Computed values

[hybrid DFT (HSE06)] zircon (ZrSiO4), pair made of P on the Si site and F on the O site, charge +1, spin 1/2, about Cs symmetry, nucleus: P with 3 O at 1.54 Å, part of the defect and with the most spin (remark: this charge is never the stable one; the isotropic part lacks core polarization): A_iso(³¹P) = 2423 MHz, b(³¹P) (A∥ = a + 2b) = 172 MHz
[PBEsol ΔSCF on r²SCAN+rVV10 geometries] fluorinated (001) surface of monoclinic HfO2 with a bridging F coverage of 7.6 nm⁻², F atom (bonded to Si, and to Hf of the surface; one of 2 alike) of intact adsorbed SiF4, surface concentration Γ = 0.95 nm⁻² (remark: not checked against measurements; one of several forms of this termination; the surface is metastable, as it has a lower form; at best metastable, as a reacted form is lower): F 1s binding energy minus that of F bonded to Si in gaseous SiF4 = -3.13 eV
[DFT (r2SCAN)] amorphous phase of In-Ga-Zn-O with 5:1:6 cation stoichiometry, O atom (bonded to 1 In and 2 Zn; to 2 In and 2 Zn without the defect; 3.30 Å from the defect) at an O vacancy (charge 0; the missing O was bonded to 2 In and 2 Zn; nearest metals In at 1.7 Å, Zn at 1.7 Å, In at 2.4 Å, Zn at 2.7 Å and Zn at 3.1 Å) (remark: not checked against measurements; a learned potential made the glass; with the core hole its sign may differ): ΔEB(O 1s, initial state) with respect to the pristine-film O average = -0.38 eV, initial-state chemical shift of the O 1s XPS binding energy from the same atom's defect-free value = -0.40 eV
[DD-PBE0 on HSE06 geometries] w-AlN, pair made of Ge on the Al site and C on the N site, charge -1, spin 1/2, about Cs symmetry, nucleus: Al with 4 N at 1.87 to 1.91 Å, 2.95 Å from the atom with the most spin, mean of 2 alike (remark: this charge is never the stable one; the isotropic part lacks core polarization): ²⁷Al isotropic hyperfine coupling constant = -9.91 MHz, ²⁷Al anisotropic hyperfine constant b (A∥ = a + 2b) = 1.60 MHz
[r²SCAN+rVV10] a-GeSe2, one H2 molecule, at rest in the deepest energy well of a single cell, centered 3.45 Å from the closest atom of the undisturbed matrix, with a closest contact of 3.25 Å between H and Se (remark: a learned potential made the glass): Bader charge q_mol of the molecule = -0.02 e, intramolecular bond distance = 0.748 Å, maximum atomic displacement of the glass = 0.10 Å, strain energy E_strain of the host glass = 0.00 eV
[rev-vdW-DF2] a-SiO2 (4.1 OH/nm²), band of the Si-O stretch of OH bonded to Si (mixed with the motion of the slab's own bonds; 4 modes per cell) at the reacting site before the step O-H* + SiMe3(OMe) → O-SiMe2(OMe)* + CH4, simulation cell of 1.5 nm² (remark: one small patch, and a learned potential made the glass): average length of the bonds undergoing the stretching vibration = 1.631 Å
[harmonic transition-state theory on optB88-vdW//rev-vdW-DF2] O-transfer step from adsorbed OC(O)CC(O)O to the Ir(100) surface, OC(O)CC(O)O* → OC(O)CCO* + O* (remark: the same calculation in rev-vdW-DF2 missed its lab check on barriers; the saddle has no imaginary mode on a rigid slab): log10 of the forward rate coefficient in s⁻¹ at 200 °C = 6.3, log10 of the forward rate coefficient in s⁻¹ at 300 °C = 7.7, log10 of the forward rate coefficient in s⁻¹ at 400 °C = 8.6, log10 of the reverse rate constant in s⁻¹ at 300 °C, per site at unit coverages = 9.5
[r²SCAN+rVV10] 5-fold site on the ScF3(100) surface, reaction Sc(SCH3)2* + F* + CH3SH(g) → Sc(SCH3)3* + HF(g) at a top Sc atom (originally bonded to 5 F), cell area 1.62 nm² (remark: not checked against measurements; a state may be metastable; includes a rearrangement of the surface): ΔE_uptake of the ligand = 0.98 eV
[ωB97X-D3(BJ)] post-reaction complex of the ligand exchange SiCl2(CH3)2 + Al(CH3)3 → SiCl(CH3)3 + Al(CH3)2Cl in the gas phase, in the singlet electronic state: Si–Cl distance (bond broken in the reaction) = 3.83 Å, Mayer bond order for the silicon–chlorine bond that undergoes cleavage in the reaction = 0.02, Al–C distance (bond broken in the reaction) = 3.91 Å, Mayer bond order for the aluminum–carbon bond that undergoes cleavage in the reaction = 0.00, silicon–carbon distance for the bond that the reaction forms = 1.85 Å, MBO(Si–C) for the bond formed during the reaction = 1.18
[optB86b-vdW] antiparallel bilayer of GaSe-type AlSe on HfSe2 midway between AbC AccA and AbC BaaB stacking, site order bottom to top, uppercase = anion, coherently strained layers (remark: not checked against measurements): electrostatic potential jump from the vacuum below to the vacuum above = 66.0 mV
[HSE06-D3(BJ)//r²SCAN+rVV10] clean InP(110), reaction GaCl3(g) → GaCl2* + Cl* (dissociative adsorption; GaCl2 goes to the P atom and Cl to the In atom) at two bonded surface atoms (bare In and bare P), 1.47 nm² cell (remark: not checked against measurements): reactant adsorption energy (negative if bound) = -2.71 eV, energy of the product relative to the separated reactants = -2.13 eV
[ωB97M-V/SMD//B3LYP-D4 with 12 explicit outer waters and a learned potential's vibrations] aqueous conversion of [Pb(C2H7NO)2(H2O)2]²⁺ (pentagonal pyramidal, singlet, ligand bound by 2 alcohol OH and 2 amine N, protonated at coordinated alcohol O ×2) to [Pb(C2H7NO)2(H2O)]²⁺ (square pyramidal, singlet, ligand bound by 2 alcohol OH and 2 amine N, protonated at coordinated alcohol O ×2), balanced by liquid water; ligand, in any protonation state: ethanolamine (remark: not checked against measurements; unsure by about 10 kJ/mol): ΔG⦵ at 25 °C = 5.0 kJ mol⁻¹